orthorhombic Cs₂NaGdH₄F₂ [#44] by r2SCAN+rVV10 (remark: the magnetic order is undecided) → largest atomic moment 6.82 μB, magnetisation 0.43 T, lead of parallel spins over the best other order 0.0 meV per magnetic atom
W3Ru2SiC [Fd-3m], (331) surface by DFT-r2SCAN → surface energy 2.9 J/m2
orthorhombic NbGaSi [#63] by DFT-HSE06 → calculated band gap 0.0 eV
trigonal LaAlN₂ [#152] by r2SCAN+rVV10 → volume 15 Å³/atom